Calculated properties

With r²SCAN-D4//ωB97X-D3(BJ), we obtain for the gas-phase dissociative ionization e⁻ + LaCl3(SMe2) → LaCl3 + Me2S⁺ + 2 e⁻ (remark: not checked against measurements) an E_th (thermochemical, 0 K) of 9.44 eV.
Calculations on the reaction WCl* → W* + Cl* on Si-terminated tetragonal WSi2(112) with optB88-vdW//rev-vdW-DF2 (remark: this method puts whole depositions too far uphill) yield a surface reaction energy ΔE, each adsorbate in its own cell of 0.95 eV.